Computed values

[r2SCAN molecular dynamics] H-terminated Si₀.₅Ge₀.₅(100)-(2×1), one H per dimer atom, with added O at 3.3 nm⁻², recoil ejection of SiH from the surface, 15.58 eV recoil of SiH as a whole along the outward surface normal, with 1 Si-Ge and 2 Si-O bonds to the surface and Si 1.36 Å below the highest atom, 1.22 nm² cell, 0 K, single trajectory: restoring force on SiH at 66.25 fs = 1.21 eV/Å, restoring force on SiH at 86.55 fs = 0.36 eV/Å
[r2SCAN molecular dynamics] initially clean Si(100)-p(2×2) (asymmetric dimers) with 0.8 HBr/nm² added, recoil ejection of SiH from the surface, one run with SiH recoiling as a unit at an initial 8.174 eV along the outward normal, bound to the surface by 3 Si–Si bonds, its Si starting 2.02 Å below the uppermost atom, 1.18 nm² supercell at 0 K: restoring force on SiH at 100.93 fs = 0.43 eV/Å, restoring force on SiH at 127.48 fs = 0.38 eV/Å, restoring force on SiH at 161.19 fs = 0.12 eV/Å, restoring force on SiH at 198.42 fs = 0.39 eV/Å, restoring force on SiH at 260.73 fs = 0.13 eV/Å